{"compound": "Ga6Mg2La", "space_group": "P6/mmm, no. 191", "method": "r²SCAN", "mean Bader charge (La) [e]": 1.39, "mean Bader charge (Mg) [e]": 1.54, "mean Bader charge (Ga) [e]": -0.74}
{"compound": "C10H10Br2HgN6O2", "space_group": "P-1, no. 2", "method": "r2SCAN+rVV10", "mean Bader charge (Hg) [e]": 0.80, "mean Bader charge (C) [e]": 0.77, "mean Bader charge (O) [e]": -1.25, "mean Bader charge (N) [e]": -1.30, "mean Bader charge (H) [e]": 0.27, "mean Bader charge (Br) [e]": -0.44}
{"compound": "Ca2ScPt3Ge4", "space_group": "P-4m2", "method": "r²SCAN", "mean Bader charge (Ca) [e]": 1.44, "mean Bader charge (Sc) [e]": 1.55, "mean Bader charge (Pt) [e]": -1.31, "mean Bader charge (Ge) [e]": -0.12}
{"compound": "PtIr2Mg8", "space_group": "Immm, no. 71", "method": "r²SCAN", "mean Bader charge (Mg) [e]": 1.52, "mean Bader charge (Ir) [e]": -4.19, "mean Bader charge (Pt) [e]": -3.77}
{"compound": "CrPtNiO6", "space_group": "P-31c, no. 163", "method": "r2SCAN+U", "mean Bader charge (Ni) [e]": 1.45, "mean Bader charge (Pt) [e]": 1.83, "mean Bader charge (Cr) [e]": 2.08, "mean Bader charge (O) [e]": -0.89}
{"compound": "SnNb2Te4", "space_group": "P21/c", "method": "r2SCAN+rVV10", "mean Bader charge (Sn) [e]": 0.09, "mean Bader charge (Nb) [e]": 1.07, "mean Bader charge (Te) [e]": -0.56}
{"compound": "potassium thioarsenite", "space_group": "P213, no. 198", "method": "r2SCAN+rVV10", "mean Bader charge (K) [e]": 0.81, "mean Bader charge (As) [e]": 0.74, "mean Bader charge (S) [e]": -1.06}
{"compound": "Ca2Ir2Si2B", "space_group": "C2/m", "method": "r²SCAN", "mean Bader charge (Ca) [e]": 1.41, "mean Bader charge (Ir) [e]": -1.78, "mean Bader charge (Si) [e]": 0.34, "mean Bader charge (B) [e]": 0.08}
{"compound": "In2Au15Sr2", "space_group": "R-3m, no. 166", "method": "r²SCAN", "mean Bader charge (Sr) [e]": 1.51, "mean Bader charge (Au) [e]": -0.27, "mean Bader charge (In) [e]": 0.54}
{"compound": "Fe2CoPdPt4", "space_group": "P4mm", "method": "r²SCAN", "mean Bader charge (Fe) [e]": 0.80, "mean Bader charge (Co) [e]": 0.61, "mean Bader charge (Pd) [e]": 0.07, "mean Bader charge (Pt) [e]": -0.57}
{"compound": "Ca2MgIn", "space_group": "Cmcm", "method": "r²SCAN", "mean Bader charge (Ca) [e]": 1.27, "mean Bader charge (Mg) [e]": 0.50, "mean Bader charge (In) [e]": -3.05}
{"compound": "C9H12ClCuN5O6", "space_group": "P-1, no. 2", "method": "r2SCAN+rVV10", "mean Bader charge (Cu) [e]": 1.24, "mean Bader charge (C) [e]": 0.32, "mean Bader charge (O) [e]": -0.91, "mean Bader charge (N) [e]": -0.49, "mean Bader charge (H) [e]": 0.33, "mean Bader charge (Cl) [e]": -0.24}
{"compound": "PdAg2Au", "space_group": "F-43m", "method": "r²SCAN", "mean Bader charge (Pd) [e]": -0.07, "mean Bader charge (Ag) [e]": 0.17, "mean Bader charge (Au) [e]": -0.27}
{"compound": "ThCdF6", "space_group": "Fm-3m, no. 225", "method": "r²SCAN", "mean Bader charge (Cd) [e]": 1.57, "mean Bader charge (Th) [e]": 3.03, "mean Bader charge (F) [e]": -0.77}
{"compound": "EuCeN2", "space_group": "R-3m, no. 166", "method": "r²SCAN", "mean Bader charge (Ce) [e]": 1.92, "mean Bader charge (Eu) [e]": 1.50, "mean Bader charge (N) [e]": -1.71}
{"compound": "Ni2Y2Se", "space_group": "R-3m, no. 166", "method": "r²SCAN", "mean Bader charge (Y) [e]": 1.75, "mean Bader charge (Ni) [e]": -1.01, "mean Bader charge (Se) [e]": -1.49}
{"compound": "TlHgBr3", "space_group": "P21/m", "method": "r2SCAN+rVV10", "mean Bader charge (Tl) [e]": 0.71, "mean Bader charge (Hg) [e]": 0.72, "mean Bader charge (Br) [e]": -0.48}
{"compound": "La3Li4Ge4", "space_group": "Immm, no. 71", "method": "r²SCAN", "mean Bader charge (Li) [e]": 0.84, "mean Bader charge (La) [e]": 1.42, "mean Bader charge (Ge) [e]": -1.90}
{"compound": "ZnCo", "space_group": "P4/nmm, no. 129", "method": "r²SCAN", "mean Bader charge (Co) [e]": -0.05, "mean Bader charge (Zn) [e]": 0.05}
{"compound": "Ba3Rh(BO3)3", "space_group": "R-3", "method": "r²SCAN", "mean Bader charge (Ba) [e]": 1.62, "mean Bader charge (Rh) [e]": 1.42, "mean Bader charge (B) [e]": 2.39, "mean Bader charge (O) [e]": -1.50}
{"compound": "Mg5Pd4Ag", "space_group": "P4/mmm", "method": "r²SCAN", "mean Bader charge (Mg) [e]": 1.58, "mean Bader charge (Pd) [e]": -1.65, "mean Bader charge (Ag) [e]": -1.29}
{"compound": "CuPd8P2", "space_group": "C2/m, no. 12", "method": "r²SCAN", "mean Bader charge (Pd) [e]": -0.06, "mean Bader charge (Cu) [e]": 0.23, "mean Bader charge (P) [e]": 0.13}
{"compound": "Lu2GeO5", "space_group": "C2/c", "method": "r²SCAN", "mean Bader charge (Lu) [e]": 2.24, "mean Bader charge (Ge) [e]": 2.46, "mean Bader charge (O) [e]": -1.39}
{"compound": "RbKBeI4", "space_group": "P21/m", "method": "r2SCAN+rVV10", "mean Bader charge (Rb) [e]": 0.85, "mean Bader charge (K) [e]": 0.84, "mean Bader charge (Be) [e]": 1.62, "mean Bader charge (I) [e]": -0.83}